Calculations on CaIn2Bi2 (P63/mmc) with PBEsol yield a shear modulus (Hill average) of 17.49 GPa, a Young's modulus (Hill average) of 45.14 GPa, an elastic constant C11 of 61.60 GPa, an elastic constant C12 of 24.52 GPa, an elastic constant C13 of 24.16 GPa and an elastic constant C33 of 55.05 GPa.

With rVV10, we obtain for C24H15F6O8PSe8 (P-1, no. 2) a shear modulus (Hill average) of 7.70 GPa, a Young's modulus (Hill average) of 20.40 GPa and a Poisson's ratio (Hill average) of 0.325.

With PET-OMat-S (machine-learned potential), we obtain for Cu2CdSiS2Se2 (C2, no. 5) a shear modulus (Hill average) of 26.44 GPa, a Young's modulus (Hill average) of 70.02 GPa, a Poisson's ratio (Hill average) of 0.324, a longitudinal speed of sound in a polycrystal of 4.603 km/s, a transverse speed of sound in a polycrystal of 2.347 km/s and an elastic Debye temperature of 283.0 K.

With PBEsol, we obtain for Ga5AlSb3As3 (P3m1, no. 156) a shear modulus (Hill average) of 32.70 GPa, a Young's modulus (Hill average) of 82.60 GPa, an elastic constant C11 of 105.1 GPa, an elastic constant C12 of 37.54 GPa, an elastic constant C13 of 29.89 GPa and an elastic constant C33 of 118.3 GPa.

With PET-MAD-S 1.6+D3(BJ) (machine-learned potential), we obtain for CsK2F3 (P-3m1) a shear modulus (Hill average) of 15.01 GPa, a Young's modulus (Hill average) of 39.13 GPa, an elastic constant C11 of 53.46 GPa, an elastic constant C12 of 21.00 GPa, an elastic constant C13 of 26.41 GPa and an elastic constant C33 of 44.80 GPa.

With PET-OMAD-S+D3(BJ) (machine-learned potential), we obtain for Ba4SbTe2Br (I4/mmm, no. 139) a shear modulus (Hill average) of 16.08 GPa, a Young's modulus (Hill average) of 41.26 GPa, an elastic constant C11 of 85.88 GPa, an elastic constant C12 of 6.45 GPa, an elastic constant C13 of 6.99 GPa and an elastic constant C33 of 73.37 GPa.

Calculations on neptunium monobismuthide (Fm-3m, no. 225) with optB88-vdW (remark: doubtful: the cell is unstable against strain in DFT) yield a shear modulus (Hill average) of 33.33 GPa, a Young's modulus (Hill average) of 83.29 GPa, an elastic constant C11 of 166.9 GPa, an elastic constant C12 of -0.30 GPa, an elastic constant C44 of 15.99 GPa and a Poisson's ratio (Hill average) of 0.250.

Calculations on KCdN3O6 (R3) with r²SCAN yield a shear modulus (Hill average) of 13.01 GPa, a Young's modulus (Hill average) of 34.82 GPa, an elastic constant C11 of 52.17 GPa, an elastic constant C12 of 27.86 GPa and an elastic constant C13 of 29.44 GPa.

With PET-OMAD-S (machine-learned potential), we obtain for Mg4GaSn5 (P4/mmm, no. 123) a shear modulus (Hill average) of 10.82 GPa, a Young's modulus (Hill average) of 30.18 GPa, an elastic constant C11 of 73.64 GPa, an elastic constant C12 of 34.65 GPa, an elastic constant C13 of 36.05 GPa and an elastic constant C33 of 67.93 GPa.

With MACE-MPA-0 (machine-learned potential), we obtain for Hf2Ta5 (I4/mmm, no. 139) a shear modulus (Hill average) of 31.64 GPa, a Young's modulus (Hill average) of 88.69 GPa, an elastic constant C11 of 165.3 GPa, an elastic constant C12 of 132.7 GPa, an elastic constant C13 of 140.5 GPa and an elastic constant C33 of 211.0 GPa.

Calculations on Sc4TiMnCu6 (P-3m1, no. 164) with PET-OMat-S (machine-learned potential) yield a shear modulus (Hill average) of 38.92 GPa, a Young's modulus (Hill average) of 102.5 GPa, an elastic constant C11 of 149.4 GPa, an elastic constant C12 of 59.19 GPa, an elastic constant C13 of 64.16 GPa and an elastic constant C33 of 163.6 GPa.

With PET-OMat-S (machine-learned potential), we obtain for TaNb5W4Co2 (I4mm, no. 107) a shear modulus (Hill average) of 64.07 GPa, a Young's modulus (Hill average) of 174.8 GPa, an elastic constant C11 of 303.4 GPa, an elastic constant C12 of 187.1 GPa, an elastic constant C13 of 151.5 GPa and an elastic constant C33 of 341.2 GPa.